First-principles data

Mg2NiZnSn2 (R3m), (11-20) surface, 4.4 Å film
functional: DFT-LDA
work function Φ: 3.85 eV

Pt2Al3 (P-3m1), (0001) surface, 5.2 Å film
functional: DFT (PBE)
work function Φ: 4.41 eV

orthorhombic AlBN2 (Pmc2_1), (010) facet, d_slab = 10.1 Å
functional: HSE06 hybrid DFT
computed min. direct gap: 3.379 eV

monoclinic Al2AsN (Cm), (010) facet, d_slab = 7.1 Å
functional: r2SCAN meta-GGA
computed bandgap energy: 0.90 eV

monoclinic BiGe2SbTe5 (Cm), (010) facet, d_slab = 6.2 Å
functional: DFT (PBE)
mean nearest-neighbour distance: 2.793 Å
slab thickness between the outermost nuclei: 3.620 Å
separation of the closest pair of atoms: 2.731 Å

cubic AlAu2Mn (Fm-3m), (110) facet, d_slab = 6.8 Å
functional: RPBE
remark: doubtful: it includes the strain energy of another functional's geometry
γ_surf: 0.76 J/m2

trigonal ISi2Y3 (P-3m1)
functional: PET-OMat-S (machine-learned potential)
compression modulus: 42 GPa

niobium diselenide (NbSe2), nanosheet, biaxial strain ε∥ = +0.5%
functional: r2SCAN meta-GGA
work function Φ: 5.66 eV

TiNb2TaC4 (P2/m), neutral Ti vacancy, 32-atom cell, from the pure elements
functional: optB86b-vdW
remark: doubtful: it includes the strain energy of another functional's geometry
defect formation enthalpy ΔHf: 5.90 eV

trigonal As2Be2Ca (P-3m1)
functional: HSE06@PBE
computed bandgap energy: 1.37 eV

In2AlP3 (P3m1), neutral Ar interstitial, 24-atom cell
functional: r2SCAN meta-GGA
max. displacement of host atoms: 1.516 Å

orthorhombic ordered Ga0.75Al0.25P (Amm2)
functional: DFT (PBE)
mh* (harmonic average over directions): 0.244 m₀

PdNiGeSi (Pmn21), (010) surface, 11.5 Å film
functional: DFT (PBE)
work function Φ: 4.72 eV

B2 MnV, neutral antisite vanadium on the Mn sublattice, supercell of 32 atoms
functional: PW91
remark: doubtful: the average over energy may be far from the value at the Fermi level itself, and can even change the other way
electronic density of states near the Fermi level (within about 0.4 eV): 0.525 states/eV per atom

orthorhombic Na4O8SSe (F222), neutral vacant Na site (site 2 of 2), supercell of 28 atoms
functional: DFT (PBEsol)
total spin magnetic moment of the cell: 1 μ_B
highest spin moment of any atom: 0.109 μ_B

CaZnBr4 (C2/m)
functional: PBE+D3(BJ)
theoretical density: 4.143 g/cm^3
mean nearest-neighbour distance: 2.694 Å
average distance d_avg from Ca to the 6 nearest atoms: 2.865 Å

orthorhombic MoTe4Ti (Pmn2_1), nanosheet, number of layers: 2
functional: r²SCAN+rVV10
electronic density of states near the Fermi level (within about 0.2 eV): 0.600 states/eV per atom

chalcopyrite copper aluminum ditelluride, (110) facet, d_slab = 10.8 Å
functional: PBEsol+D3
conduction band minimum below the vacuum level: 4.12 eV

rhombohedral Al2NbRu4Ti (R-3m), neutral antisite Ru on the Nb sublattice, supercell of 32 atoms
functional: r2SCAN meta-GGA
remark: doubtful
electronic density of states near the Fermi level (within about 0.4 eV): 0.547 states/eV per atom

ZnO (F-43m), (110) surface, 4.8 Å film
functional: HSE06@PBE
computed bandgap energy: 3.18 eV
observed: bulk ZnO (zinc blende, F-43m): band gap 3.27 eV

monoclinic AlGa3N3P (Cm), (010) facet, d_slab = 6.7 Å
functional: DFT-LDA
computed bandgap energy: 1.58 eV

trigonal Be2Si2TaY (P-3m1), La-on-Y substitution, 1 out of 4
functional: PW91
electronic density of states near the Fermi level (within about 0.4 eV): 0.230 states/eV per atom

monoclinic PdSSe (P2_1/c)
functional: rev-vdW-DF2
length of lattice vector a: 5.740 Å
cell length b: 7.560 Å
unit-cell parameter c: 5.652 Å

tetragonal CuP2Sc (P4/nmm)
functional: DFT (PBE)
formation enthalpy: -0.81 eV per atom

tetragonal CoMnTiV (P4mm), (110) facet, d_slab = 6.2 Å
functional: DFT (PBEsol)
net magnetization: 0.10 μB/atom

tetragonal ordered Nb0.5Ta0.5C (P4/mmm), (110) facet, d_slab = 11.2 Å
functional: DFT (PBE)
electronic density of states near the Fermi level (within about 0.2 eV): 0.361 states/eV per atom

PbAs2O6 (P-31m)
functional: r²SCAN+rVV10
atomic volume: 12.6 Å^3/atom

rhombohedral Ba3Nb2O12Zr2 (R-3m)
functional: DFT (PBE)
remark: doubtful: it includes the strain energy of another functional's geometry
formation enthalpy: -3.00 eV per atom

tetragonal ordered Sn0.25Si0.75 (P-4m2), In-on-Sn substitution, 1 out of 8
functional: SevenNet-0 (machine-learned potential)
energy of substitution: 0.38 eV

hexagonal Cu9Ni (P-6m2)
functional: revTPSS
electronic density of states near the Fermi level (within about 0.4 eV): 0.449 states/eV per atom
degree of spin polarisation around EF: -6.97 %
highest spin moment of any atom: 0.169 μ_B

orthorhombic distrontium cuprate (Sr2CuO3) (Immm), (100) facet, d_slab = 3.6 Å
functional: DFT (PBE)
mean nearest-neighbour distance: 2.092 Å
slab thickness between the outermost nuclei: 2.420 Å
separation of the closest pair of atoms: 1.940 Å

hexagonal barium sulfide (BaS) (P6_3/mmc), (11-20) facet, d_slab = 4.4 Å
functional: r2SCAN meta-GGA
computed min. direct gap: 2.858 eV
observed: bulk BaS (phase not stated): smallest direct gap 3.94 eV (2 K, at X)